## monoclinic HfO2 in P21/c, In on Hf's site next to In on Hf's site, charge -1, spin 1/2, about C1 symmetry
PBEsol on HSE06 geometries results
remark: this charge is never the stable one
sum of Hf atomic spin populations: -0.03 electrons
sum of In atomic spin populations: -0.01 electrons
sum of O atomic spin populations: 1.03 electrons